Computed values

* CrCaSb (space group P4/nmm), gap: HSE06, wavelength: 589, thickness: 500: r²SCAN+rVV10 with independent particles and HSE06's gap polarization-dependent absorption edge shift 0.24 eV, α at λ = 589 nm 18.92 per μm, theoretical maximum solar cell efficiency for a film 500 nm thick 16.8 %, electronic contribution to the relative permittivity at the independent-particle level 12.71
* BiLa2S5 (space group P21): r²SCAN+rVV10 volume per atom 23.8 Å³ per atom
* SnS3 (space group P-3): r²SCAN+rVV10 volume per atom 23.6 Å³ per atom
* ScY3Si3 (space group P21/c): DFT (r2SCAN) E_form -0.84 eV per atom
* Mo3O5 (space group P21/c): r²SCAN+U E_form -1.93 eV per atom
* WAsO4 (space group P1): r²SCAN+rVV10 E_form -1.87 eV per atom
* IrRuMnSi (space group F-43m): DFT (r2SCAN) E_form -0.58 eV per atom
* silver gallium disulfide (space group P63/mmc): DFT (r2SCAN) magnetization M 0.00 Bohr magnetons per atom
* MnNiTe3 (space group R-3): r²SCAN+rVV10 E_form -0.26 eV per atom
* ZrSi6 (space group Pmma): DFT (r2SCAN) calculated density 3.44 g/cm³, energy relative to the most stable decomposition products 226 meV atom⁻¹, cohesive energy 4.87 eV per atom, DOS at the Fermi level 0.30 per eV per atom
* Ti2GaSiN5 (space group P4/nmm): DFT (r2SCAN) E_form -0.99 eV per atom
* SnYSr2N3 (space group P63mc): DFT (r2SCAN) calculated density 5.47 g/cm³, energy relative to the most stable decomposition products 142 meV atom⁻¹, cohesive energy 4.55 eV per atom